Q: What does DFT-HSE06 give for a C vacancy near the 4H-SiC/nitrided SiO₂ interface, polar faces (3.8 Å into the 4H-SiC from interface 1, the Si face, (0001), of 4H-SiC against nitrided SiO2, at a site bonded to 4 Si) (remark: one site in one model; this method missed its lab check)?
A: The vertical charge transition level (charge +1 to 0) above the valence-band maximum of 4H-SiC is 2.25 eV, the ionic relaxation energy in charge state 0 after a vertical transition from charge state +1 is 0.67 eV, the vertical charge transition level (charge 0 to +1) above the valence-band maximum of 4H-SiC is 0.85 eV, the ionic relaxation energy in charge state +1 after a vertical transition from charge state 0 is 0.73 eV and the configuration-coordinate difference ΔQ between the +1 and 0 charge states is 2.5 amu^½ Å.

Q: What does r²SCAN+rVV10//rev-vdW-DF2 give for CH₃OH adsorbed on the (111) face of iridium with an existing adlayer of 1.9 acac/nm² (1.61 nm² cell, acac: acetylacetonate) (remark: the same calculation in rev-vdW-DF2 missed its lab check on clean surfaces; the clean surface's cell may differ in width)?
A: The adsorption energy penalty vs. the clean surface (positive = weaker binding) is -0.12 eV.

Task: estimate the ωB97X-D3(BJ) result for the gas-phase oxidative addition Rh(EtCp) + PH3 → RhH(EtCp)(PH2).
Answer: net charge on the Rh atom in reactant 1 by Hirshfeld partitioning 0.23 e, internuclear distance of the reacting P–H bond in the second reactant 1.42 angstrom, Mayer's bond order for the reacting phosphorus-hydrogen bond in the second-listed reactant 0.98 and q(P) (Hirshfeld, second reactant) 0.02 e

Task: estimate the LAK on r²SCAN geometries result for heavily doped InSb (F-43m) with 3.12% substitution of Sb by Bi ([Bi] = 4.5×10²⁰ cm⁻³) (periodic array of neutral dopants, at the undoped r2SCAN+rVV10 lattice, no spin-orbit coupling) (remark: the same calculation in HSE06 missed its lab check).
Answer: calculated shift in bandgap energy from the undoped to the doped crystal (host-like band edges) -0.049 eV

Q: What does DFT-HSE06 give for Fe on Si's site in zinc-blende SiGe (space group F-43m) (an ordered alloy, charge -2, spin 2, about Td symmetry, nucleus: Fe with 4 Ge at 2.43 Å, part of the defect and with the most spin) (remark: transition-metal guests' couplings missed their lab check; the orbital term is left out, and may be large)?
A: The isotropic hyperfine constant a of iron-57 is -7.79 MHz and the anisotropic ⁵⁷Fe hyperfine coupling constant b (A∥ = a + 2b) is 0.00 MHz.

Q: What does HSE06 (relaxed in HSE06) give for Cl-doped amorphous In-Zn-O (one Cl_O, In:Zn = 1:5) (at an O site originally bonded to Zn at 1.94 Å, Zn at 1.94 Å, Zn at 2.03 Å, Zn at 2.14 Å) (remark: a learned potential made the glass; not checked against measurements; one site in one model; includes a lasting rearrangement of the glass)?
A: The Fermi level, counted upwards from the conduction band minimum, at which the ion takes two electrons and parts into a neutral O vacancy and a distant ion (charge +1) is 1.20 eV.

Task: estimate the r²SCAN ΔSCF on r²SCAN+rVV10 geometries result for an F atom (bonded to 4 La of the surface) of reacted MoF6 (split into F5MoO (with O from the slab, on La) and F (on La)) on clean (0001) surface of hexagonal La₂O₃ (coverage 0.83 per nm²) (remark: not checked against measurements; other products may be lower; a little less sure, as it converged slowly).
Answer: F 1s binding energy shift relative to F bonded to Mo in gas-phase MoF₆ -3.95 eV and final-state term of ΔBE(F 1s) vs. gas-phase MoF₆ (reference F bonded to Mo) -1.20 eV

Task: estimate the RPBE ΔSCF on r²SCAN+rVV10 geometries result for a Co atom (in C11H10Co2O5; bonded to 5 C, and to 2 Co of the surface) of the adsorbed product of the step CCTBA → CO* + C11H10Co2O5* (CCTBA dissociates at its Co-C bond) on bare Co(0001) (coverage 1.19 per nm²) (remark: not checked against measurements; the product may have lower forms; less sure for a transition metal in a compound).
Answer: core-level Co 2p3/2 binding-energy shift (relative to Co bonded to 5 C and Co in gaseous CCTBA, after adding the adsorbate-free surface's work function) -2.84 eV

Q: What does DFT-r2SCAN give for a Nᵢ center in diamond (C) (charge -1, C2v symmetry, local vibrational mode: the 2nd highest of 2)?
A: The ν_harm(¹⁵N) − ν_harm(¹⁴N) for isotopic substitution of the defect N is -26.8 cm-1.

Task: estimate the HSE06 + transition-state theory with r²SCAN prefactors result for H interstitial in amorphous In-Al-Zn-O (In:Al:Zn = 3:1:2) (154-atom sample no. 6) (remark: a learned potential made the glass; the activation energy is too high, to judge by measurements on In-Ga-Zn oxides).
Answer: log₁₀(D / cm² s⁻¹) in charge state +1 at 100 °C -15.5, log₁₀(D / cm² s⁻¹) in charge state +1 at 200 °C -12.6, log₁₀(D / cm² s⁻¹) in charge state +1 at 300 °C -10.7 and log₁₀(D / cm² s⁻¹) in charge state +1 at 400 °C -9.4

Task: estimate the optB88-vdW//rev-vdW-DF2 result for the elementary step MoO₂(acac)2(ads) → MoO(acac)2(ads) + O(ads) on H-precovered Mo(110) (4.6 H per nm²) (1.75 nm² cell, acac: acetylacetonate) (remark: the same calculation in rev-vdW-DF2 missed its lab check on clean surfaces' barriers; an adsorbed state may be short-lived).
Answer: activation energy from the adsorbed reactant 0.24 eV

Q: What does r²SCAN+rVV10//rev-vdW-DF2 give for the reaction Rh(acac)(cod)* → Rh(cyclo[CH2CH2CHCHCH2CHCHCH])(acac)* + H* on Rh(111) precovered with 4.5 C2H5 per nm² (1.57 nm² cell, acac: acetylacetonate, cod: 1,5-cyclooctadiene) (remark: the same calculation in rev-vdW-DF2 missed its lab check on clean surfaces' barriers; the slab's lower magnetic state isn't used)?
A: The activation energy from the adsorbed reactant is 0.79 eV.

Task: estimate the DD-r²SCAN result for Ca on Ga's site next to Hf on Ga's site in β-Ga2O3 (space group C2/m) (in its lowest form at each charge) (remark: the supercell may bias an open shell's anisotropy; not checked against measurements).
Answer: P_min (q = +1, EF at VBM), lowest principal value of the elastic dipole tensor Pij (P > 0 for expansion) 22.6 eV, middle principal elastic dipole moment at charge +1, Fermi level at VBM (sign convention: positive expands the crystal) 27.1 eV and elastic dipole tensor, max. principal value (q = +1, EF at VBM, > 0 for expansion) 30.5 eV

Q: What does LAK on r²SCAN geometries give for an O atom (bonded to 4 In; 2.93 Å from the defect) at interstitial H (charge +1; as a hydroxyl; nearest metals In at 2.6 Å, Ga at 2.6 Å, In at 2.7 Å, In at 2.8 Å and In at 3.5 Å) in amorphous In-Ga-O with In:Ga = 2:1 (remark: such values missed their lab check; a learned potential made the glass)?
A: The nuclear quadrupole coupling constant C_Q of ¹⁷O is -1.83 MHz.

Task: estimate the DFT-HSE06 result for V_O-Y_Hf in ordered Hf₀.₅Zr₀.₅O₂ (space group Pc, no. 7) (an ordered alloy, in its lowest form at each charge) (remark: not checked against measurements).
Answer: P_min (q = +1, EF at VBM), lowest principal value of the elastic dipole tensor Pij (P > 0 for expansion) 4.0 eV, middle principal elastic dipole moment at charge +1, Fermi level at VBM (sign convention: positive expands the crystal) 6.7 eV and elastic dipole tensor, max. principal value (q = +1, EF at VBM, > 0 for expansion) 10.7 eV

Q: What does DFT-HSE06 give for interstitial O near the a-Al₂O₃/a-SiO₂ interface (5.5 Å into the amorphous Al2O3 from interface 2, bonded to 1 O at charge +2, bonded to 2 Al at charge -2) (remark: one site in one model)?
A: The net spin moment of the cell at charge 0 is 0.00 μB, the closest-neighbor bond length of the O atom, to another O, charge state 0 is 1.452 angstrom and the net atomic charge on the O atom from IAO population analysis, charge state 0 is -0.47 e.